First-principles data

formula & symmetry & theory & absorption of a small sphere in water (400 to 700 nm) [μm²/μm³] & absorption of a small sphere in water (700 to 1350 nm) [μm²/μm³] \\
\hline
tetragonal Cr2CoRh & I4/mmm & r2SCAN & 9.4 & 3.9 \\
Ca2Ru5Ga9 & I4/mmm & r2SCAN & 13 & 4.0 \\
MgTi4GaN2 & P-6m2 & r2SCAN & 16 & 5.8 \\
orthorhombic SmGaSb2 & C2221 & r2SCAN+rVV10 & 11 & 4.5 \\
monoclinic AgBi & P21/m & r2SCAN+rVV10 & 15 & 3.6 \\
monoclinic Ta5NbC6 & C2/m & r2SCAN & 28 & 3.6 \\
tetragonal Rb2In7Bi & P-4m2 & r2SCAN & 18 & 5.6 \\
La4Bi2SbTe & P2/m & r2SCAN+rVV10 & 11 & 3.1 \\
orthorhombic Sn5PTe4 & Imm2 & r2SCAN+rVV10 & 9.7 & 1.6 \\
hexagonal NbVB4 & P6/mmm & r2SCAN & 21 & 3.0 \\
monoclinic ordered ScPtIn0.5Ga1.5 & Cm & r2SCAN & 15 & 5.4 \\
tetragonal MgPd12In3 & P4/mmm & r2SCAN & 17 & 5.2 \\